Simulation summary

With r2SCAN molecular dynamics, we obtain for the recoil ejection of O from the surface of bare bixbyite Y2O3(111) (1.94 nm² cell at 0 K, topmost O with 3 O-Y bonds to the surface, kick at 25° from the outward normal and a random open azimuth) (remark: not checked against measurements) a residual outward Ek of escaped O (est., E_recoil = 12.43 eV) of 0.21 eV, a residual outward Ek of escaped O (est., E_recoil = 13.11 eV) of 0.80 eV and a residual outward Ek of escaped O (est., E_recoil = 15.1 eV) of 2.54 eV.
Calculations on the recoil ejection of O from the surface of bare Cu2O(111) (kick along the outward normal to the O atom, which has 3 O-Cu bonds to the surface and lies 0.01 Å below the highest atom, 1.24 nm² cell at 0 K) with r2SCAN molecular dynamics (remark: not checked against measurements) yield a residual outward Ek of escaped O (est., E_recoil = 7.197 eV) of 0.20 eV and a residual outward Ek of escaped O (est., E_recoil = 9.611 eV) of 2.75 eV.